Simulation summary

PBEsol+SOC predicts that Pd2NiAu (10-10) [R-3m] (4.8 Å film) (remark: doubtful: it includes the strain energy of another functional's geometry) has a surface formation energy of 1.7 J m-2.

r²SCAN predicts that N substituting for O in a sheet of SnO (12.5% N) has a density of states within about 0.4 eV of the Fermi energy of 0.233 states/eV per atom.

GGA-PBEsol predicts that a neutral Pd-on-Si antisite (Pd_Si) in SrMgPdSi2 [I-4m2] (25-atom cell) has a density of states within about 0.4 eV of the Fermi energy of 0.400 states/eV per atom.

r²SCAN predicts that a substitutional Pb impurity at the Si site (Pb_Si) in cubic V3Si (12.5% Pb) has an a-axis lattice constant of 4.720 Å, a mean dopant-site bond length (CN = 12) of 2.767 Å and an atomic volume change ΔΩ/Ω_0 of 2.734 %.